{"formula": "bare Cu(100)", "case": "surface Cu atom (bonded to 8 Cu, and to O of the adsorbate; 0.1 Å above the adsorbate-free surface's top heavy atom; one of 4 alike) beside reacted N2O (split into N2 (on Cu) and O (on Cu)), coverage 0.99 per nm²", "xc": "r2SCAN+rVV10", "remark": "other products may be lower", "shortest Cu-Cu bond distance [angstrom]": 2.48, "longest Cu–Cu bond length [angstrom]": 2.61, "d(Cu–O_ads) [angstrom]": 1.97}